Computed values

La on Hf's site in monoclinic HfO2 in P21/c (net spin 2 μB at charge +1 and 1 μB at charge 0) was studied in HISS (remark: the same atoms are lower as another defect), where its mass-weighted displacement ΔQ between the charge states (+1/0) equals 2.95 amu^½ Å and its largest displacement of an atom between the charge states (+1/0) equals 0.28 Å.